DFT results

BaSF6 in C2 by DFT (PBEsol) (remark: doubtful) -> reciprocal of the direction-averaged inverse hole effective mass 4.345 m_0
CaAlNi<sub>4</sub> in F-43m, cubic by DFT-LDA (remark: doubtful: it includes the strain energy of another functional's geometry) -> formation energy per atom -0.26 eV atom⁻¹
Pb<sub>3</sub>SnSe<sub>3</sub>Te in R3m, rhombohedral, under biaxial strain of -2% in the (0001) plane by DFT (r2SCAN) -> volume 29.8 Å3/atom
zincblende MgSe in F-43m, cubic, under biaxial strain of -0.8% in the (001) plane by PET-OMat-S+D3(BJ) (machine-learned potential) -> volume 25.8 Å3/atom
Mg3ZnTe4 in Cm by hybrid DFT (HSE06) -> average distance from Mg to its 4 nearest neighbors 2.789 Å
Ta<sub>2</sub>CrMn<sub>2</sub>Fe in C2/m, monoclinic by MACE-MPA-0 (machine-learned potential) -> incompressibility 224 GPa
Y<sub>2</sub>SiS in P4/mmm, tetragonal, cell parameters taken from Y<sub>2</sub>SiSe by hybrid DFT (HSE06) -> calculated energy band gap 0.00 eV
MoPt<sub>2</sub>Ni in P4/mmm, tetragonal by AM05 -> density of states within about 0.2 eV of the Fermi energy 1.071 states/eV per atom, mean Fermi velocity ⟨v<sub>F</sub>⟩ 3.917 10⁵ m/s
ScPtPd<sub>2</sub> in P4/mmm, tetragonal, under 15 GPa pressure by DFT (r2SCAN) (remark: without LO-TO splitting) -> ω<sub>max</sub>(Γ) 252 cm^-1
rhombohedral HgSc4As4Se in R3m, uniaxially strained by +3% along [11-20] by DFT (r2SCAN) -> energy relative to the unstrained structure 1.990 meV per atom, uniaxial stress (tension positive) 0.680 GPa
RbSnH in P2<sub>1</sub>/m, monoclinic, cell parameters taken from KSnH by hybrid DFT (HSE06) -> calculated smallest direct gap 1.077 eV
Sn<sub>8</sub>PbSi in I-4, tetragonal by hybrid DFT (HSE06) -> incompressibility 45 GPa
Ba<sub>3</sub>LaO<sub>4</sub> in C2/m, monoclinic by DFT (r2SCAN) (remark: without LO-TO splitting) -> ω<sub>max</sub>(Γ) 362 cm^-1
ZrNi2P2 in I4/mmm by DFT-LDA -> calculated energy band gap 0.00 eV
Ga<sub>4</sub>BSb<sub>5</sub> in Imm2, orthorhombic by hybrid DFT (HSE06) (remark: doubtful) -> m<sub>e</sub>* 0.07 m_0
BaVN3 in Cmcm by BEEF-vdW -> calculated energy band gap 0.00 eV
Ga<sub>2</sub>Al<sub>2</sub>B<sub>2</sub>Sb<sub>5</sub>P in C2, monoclinic by DFT (r2SCAN) -> formation energy per atom 0.07 eV atom⁻¹
Cu<sub>2</sub>Ga<sub>2</sub>Se<sub>3</sub>S in C2, monoclinic, under 3 GPa pressure by evGW0@r2SCAN -> calculated energy band gap 1.34 eV; vs experimental value: CuGaS0.5Se1.5 (alloy, I-42d) at ambient pressure: optical gap = 1.67 eV (absorption)
EuSi<sub>2</sub> in P6/mmm, hexagonal by DFT (r2SCAN) (remark: not the ground state) -> density of states within about 0.2 eV of the Fermi energy 0.534 states/eV per atom, mean Fermi velocity ⟨v<sub>F</sub>⟩ 4.183 10⁵ m/s, spin polarisation of the electronic states near the Fermi level 2.35 %, max. atomic spin moment m<sub>s</sub> 6.417 μB
CaPtGe in P6<sub>3</sub>/mmc, hexagonal by vdW-DF-cx -> density of states within about 0.2 eV of the Fermi energy 0.558 states/eV per atom
Ta5W in P4/mmm by DFT-LDA -> density of states within about 0.2 eV of the Fermi energy 1.163 states/eV per atom
Ni<sub>5</sub>In in Cmmm, orthorhombic by PET-OMat-S (machine-learned potential) -> wavenumber of the lowest-lying optical phonon at the Brillouin zone centre (negative if imaginary) 125.0 cm^-1
MgTiCuZn in F-43m, +3% biaxial strain in the (110) plane, other dimensions held by SevenNet-l3i5 (machine-learned potential) -> energy relative to the unstrained structure 16.24 meV per atom, mean in-plane stress σ<sub>∥</sub> (positive = tensile) 5.138 GPa
Cr<sub>2</sub>Ru<sub>3</sub>Ir<sub>3</sub> in Fmmm, orthorhombic by DFT (PBEsol) -> volume 13.2 Å3/atom